Computed values

crystal, system, theory, remark, "Q − Q_self for the vacancy hop, with Cu as the self-diffusing atom (barrier difference less binding) [eV]"
Ge_Cu substitutional defect in amorphous Cu50Zr50, mean over sites, r²SCAN, this method missed its lab check; a learned potential made the glass; some hops end in hardly any well; only 2 sites gave a value; sites were chosen for an easy hop of the host's atom, -0.19